DFT results

[PBE+U] CaPbZr2O6 [Pmm2] (remark: doubtful): hole mass (harmonic mean over directions) = 2.442 m_e